First-principles data

crystal & symmetry & case & functional & electronic DOS in a window of about ±0.4 eV centered on the Fermi energy [states/eV per atom] \\
\hline
Nb3S5Se3Sn & P3m1 & at 1 GPa & rev-vdW-DF2 & 0.504 \\